First-principles data

MgMnAl9 (space group P63/mmc); r2SCAN; mean atomic volume: 17.5 Å³ per atom
monoclinic SrCa₈Ag₂ (space group C2/m); r2SCAN; mean atomic volume: 38.5 Å³ per atom